r²SCAN+rVV10 predicts that PdFe2S4 in P21/c, #14 has a mean atomic volume of 20.5 Å^3/atom.

r²SCAN predicts that Mn2CuSrO5 in Pnma, #62 has a mean atomic volume of 11.6 Å^3/atom.

r²SCAN gives Al2Zn2HgNb2Si2 in P-1, #2 a mean atomic volume of 16.7 Å^3/atom.

r²SCAN predicts that PmPb3NaO5 in P21/m, #11 has a mean atomic volume of 21.3 Å^3/atom.